Computed values

| Compound | Symmetry | Method | Formation energy referenced to the P-6m2 phases of LiO and NaO [meV/atom] |
|---|---|---|---|
| NaLiO2 | P-6m2 | OFR2 | 178.8 |